Simulation summary

Q: What does r²SCAN give for Lu3ScSb4 (space group Pm-3m) (+3% uniaxial strain along [111], other dimensions held)?
A: The σ (uniaxial, tension positive) is 2.824 GPa.

Task: estimate the LDA result for Zr$_{3}$InN (zirconium indium nitride) (space group Pm$\bar{3}$m) (uniaxial strain ∥ [001]: -3%).
Answer: σ (uniaxial, tension positive) -3.359 GPa